Calculated properties

According to DFT (PBEsol), a RuIr(11-20) slab (P-6m2, no. 187) (8.1 Å film) has a density of states within about 0.2 eV of the Fermi energy of 1.525 states/eV per atom. At the DFT-LDA level, a KNi₂Se₂(101) slab (I4/mmm, no. 139) (11.1 Å film) shows a density of states within about 0.2 eV of the Fermi energy of 1.117 states/eV per atom. According to DFT (PBEsol), a Hf₂V₂CN₃(010) slab (C2/m, no. 12) (4.6 Å film) has a density of states within about 0.2 eV of the Fermi energy of 0.693 states/eV per atom. According to DFT-LDA, a CrB-type NiB(001) slab (7.5 Å film) has a density of states within about 0.2 eV of the Fermi energy of 0.365 states/eV per atom. According to DFT (PBEsol), a HfReSi(10-10) slab (P-62m, no. 189) (6.0 Å film) has a density of states within about 0.2 eV of the Fermi energy of 0.622 states/eV per atom. According to DFT-LDA, WC-type TaN has a density of states within about 0.2 eV of the Fermi energy of 0.039 states/eV per atom. According to PBE+D3(BJ), HgPBr (Cm, no. 8) has a density of states within about 0.2 eV of the Fermi energy of 0.123 states/eV per atom, a VRH shear modulus G of 6.53 GPa, a Young's modulus E in the Hill approximation of 18.18 GPa and a polycrystalline Poisson's ratio ν (Hill average) of 0.393. At the PBE+rVV10L level, the (010) surface of Hf2TiCN2 (Imm2) (9.0 Å film) shows a density of states within about 0.2 eV of the Fermi energy of 0.271 states/eV per atom. According to DFT (PBE), a (10-10)-cut slab of PtPb (about 11 Å thick, with Bi for the outermost Pb) (remark: doubtful: the k-mesh, or the interpolation on it, may be too coarse) has a density of states within about 0.2 eV of the Fermi energy of 0.513 states/eV per atom. At the DFT (PBEsol) level, a LiLu₂Pt(110) slab (Fm-3m, no. 225) (4.8 Å film) shows a density of states within about 0.2 eV of the Fermi energy of 1.126 states/eV per atom. At the PBEsol+D3(BJ) level, a Li₂Ga(010) slab (Cmcm, no. 63) (9.4 Å film) (remark: doubtful) shows a density of states within about 0.2 eV of the Fermi energy of 0.428 states/eV per atom. According to DFT (PBEsol), Si₂SnGe (P4/mmm, no. 123) (remark: doubtful) has a density of states within about 0.2 eV of the Fermi energy of 0.510 states/eV per atom and a Fermi-surface average of v_F of 10.76 10⁵ m/s. According to DFT (PBEsol), HfMoN₂ (P-6m2, no. 187) has a density of states within about 0.2 eV of the Fermi energy of 0.289 states/eV per atom, a Fermi-surface average of v_F of 2.418 10⁵ m/s, a VRH shear modulus G of 196.4 GPa, a Young's modulus E in the Hill approximation of 487.7 GPa, a C11 of 551.7 GPa and a C12 of 184.3 GPa. At the optB88-vdW level, the (0001) surface of ScCd3 (P63/mmc) (4.9 Å film) (remark: doubtful) shows a density of states within about 0.2 eV of the Fermi energy of 1.215 states/eV per atom. According to DFT (PBE), a FeCoB₂(010) slab (Pmc2₁, no. 26) (11.8 Å film) has a density of states within about 0.2 eV of the Fermi energy of 0.710 states/eV per atom, a spin polarization ratio near the Fermi energy of -46.22 % and a largest on-site spin moment of 2.262 Bohr magnetons. At the DFT (PBEsol) level, the (100) surface of ZrTiGe2Si2 (C2) (6.5 Å film) shows a density of states within about 0.2 eV of the Fermi energy of 0.570 states/eV per atom. At the DFT (PBE) level, a (0001)-cut slab of Co (about 8 Å thick, with Ir for the outermost Co) shows a density of states within about 0.2 eV of the Fermi energy of 1.098 states/eV per atom, a spin polarization ratio near the Fermi energy of -9.05 % and a largest on-site spin moment of 1.709 Bohr magnetons. According to DFT (PBE), a (110)-cut slab of FeAl (about 8 Å thick) has a density of states within about 0.2 eV of the Fermi energy of 0.922 states/eV per atom, a spin polarization ratio near the Fermi energy of -57.16 % and a largest on-site spin moment of 2.015 Bohr magnetons. According to DFT (PBE), the (111) surface of L12 TaCo3 (Pm-3m) (6.3 Å film) has a density of states within about 0.2 eV of the Fermi energy of 1.795 states/eV per atom. According to DFT (PBEsol), a Ni₂Al₅(100) slab (C2/m, no. 12) (13.3 Å film) has a density of states within about 0.2 eV of the Fermi energy of 0.394 states/eV per atom. According to DFT (PBE), a CoNiSi₂(010) slab (Pmc2₁, no. 26) (11.7 Å film) has a density of states within about 0.2 eV of the Fermi energy of 0.500 states/eV per atom. At the r2SCAN meta-GGA level, a HfTa₂NbC₄(010) slab (C2/m, no. 12) (6.3 Å film) shows a density of states within about 0.2 eV of the Fermi energy of 0.412 states/eV per atom. At the DFT-LDA level, an Au₃Zn(111) slab (Pm-3m, no. 221) (9.3 Å film) (remark: doubtful: the k-mesh, or the interpolation on it, may be too coarse) shows a density of states within about 0.2 eV of the Fermi energy of 0.249 states/eV per atom. According to r2SCAN+SOC, a (10-10)-cut slab of NbN (about 8 Å thick, with Ta for the outermost Nb) has a density of states within about 0.2 eV of the Fermi energy of 0.455 states/eV per atom. At the DFT (PBE) level, the (010) surface of TiVWN3 (Amm2) (5.7 Å film) shows a density of states within about 0.2 eV of the Fermi energy of 0.584 states/eV per atom. At the DFT (PBEsol) level, TlAs (F-43m, no. 216) (remark: doubtful) shows a density of states within about 0.2 eV of the Fermi energy of 0.106 states/eV per atom. According to DFT (PBE), rhombohedral Bi (remark: doubtful) has a density of states within about 0.2 eV of the Fermi energy of 0.075 states/eV per atom. At the r2SCAN meta-GGA level, a (110)-cut slab of RuAl (about 8 Å thick, with Ta for the outermost Al) shows a density of states within about 0.2 eV of the Fermi energy of 0.691 states/eV per atom. According to DFT (PBEsol), a TiNbMo₂(010) slab (Imm2, no. 44) (6.7 Å film) has a density of states within about 0.2 eV of the Fermi energy of 1.360 states/eV per atom. According to SCAN, LiCd (Fd-3m, no. 227) has a density of states within about 0.2 eV of the Fermi energy of 0.290 states/eV per atom and a Fermi-surface average of v_F of 11.41 10⁵ m/s. According to vdW-DF-C09, a NbS₂(001) slab (P4₂/mnm, no. 136) (6.6 Å film) has a density of states within about 0.2 eV of the Fermi energy of 0.648 states/eV per atom. According to DFT (PBE), a CsCl-type LaHg(110) slab (Pm-3m, no. 221) (5.5 Å film) has a density of states within about 0.2 eV of the Fermi energy of 1.581 states/eV per atom.